compound & system & functional & remark & closest bonding distance of adsorbate C to surface Co [angstrom] & largest Δd(C-F) on adsorption [angstrom] \\
\hline
CF2 adsorbate on the clean (0001) surface of cobalt & coverage 1.19 per nm², intact & r²SCAN+rVV10 & at best metastable, as a reacted form is lower in r2SCAN+rVV10 & 1.94 & 0.066 \\